HSE06, on the structure from r2SCANh, of the electrons alone, at long wavelengths run on LiTaO₂ [P6₃/mmc, #194] finished: refractive index in HSE06 = 2.675, birefringence in HSE06 = 1.132
HSE06, on the structure from r2SCAN, of the electrons alone, at long wavelengths run on Na₂SrAl₄Si₄O₁₆ [Iba2, #45] finished: refractive index in HSE06 = 1.551, birefringence in HSE06 = 0.008 [experimental value: refractive index 1.574 (stronalsite, at 589 nm, greatest principal value)]
HSE06, on the structure from r2SCAN+rVV10, of the electrons alone, at long wavelengths run on AgAlGeTe₄ [I-4, #82] finished: refractive index in HSE06 = 3.027, birefringence in HSE06 = 0.047
HSE06, on the structure from r2SCANh, of the electrons alone, at long wavelengths run on CaV2O6 [C2/m] finished: refractive index in HSE06 = 1.864, birefringence in HSE06 = 0.172